Calculated properties

Ca-La-Ag compound Ca3La2Ag5 in R-3m | r²SCAN | volume per atom 26.1 A^3/atom
radium barium cobalt oxide (Ra3BaCo4O12) in Cm | r2SCAN+U | net spin moment 0.10 μB per atom
sodium iron sulfide (NaFeS2) in I-42d | HSE06 | E_f -0.93 eV/atom
barium zinc nitride (Ba2ZnN2) in I4/mmm | r²SCAN | net spin moment 0.00 μB per atom
thallium iron chloride (TlFeCl4) in Pmn21 | GGA-PBE | E_f -0.96 eV/atom
Li5YO4 in Pmmn | r²SCAN | E_f -2.27 eV/atom
MnCoRhAs in F-43m | r²SCAN | net spin moment 1.49 μB per atom
vanadium osmium silicide (VOsSi) in P63/mmc | GGA-PBE | E_f -0.32 eV/atom